Calculated properties

crystal & space group & theory & calculated energy band gap [eV] \\
\hline
monoclinic CsSi8H & #10 & HSE06 hybrid DFT & 1.2 \\
GdCuO2 & P63/mmc & r2SCAN meta-GGA & 3.0 \\